Computed values

GGA-PBEsol predicts that polar orthorhombic (Pca21) Hf0.5Zr0.5O2 with Y on 6.25% of the cation sites and Ta on 6.25% of the cation sites (clamped to the polar phase's (001) plane at 0% biaxial strain, in its own lowest orientation, one quasi-random Hf14Zr14Y2Ta2O64 cell) (remark: not checked against measurements) has a min(a_pc, b_pc, c_pc) of 5.044 Å, an intermediate pseudocubic lattice constant of 5.066 Å and a longest pseudocubic lattice constant of 5.247 Å.